Compound & Symmetry & System & Functional & Seebeck coefficient at 900 K (doping 1e+18 per cm³) [μV/K] & Seebeck coefficient at 900 K (doping 1e+19 per cm³) [μV/K] & Seebeck coefficient at 900 K (doping 1e+20 per cm³) [μV/K] & Seebeck coefficient at 900 K (doping 1e+21 per cm³) [μV/K] \\
\hline
W$_2$Ca$_3$N$_6$ & I4/mmm, no. 139 & free holes & HSE06 with spin–orbit coupling & -3 & -3 & -2 & 7 \\
Ta$_2$Ba$_2$O$_7$ & C2/m, no. 12 & conduction electrons & r²SCAN with spin–orbit coupling & -558 & -361 & -174 & -44 \\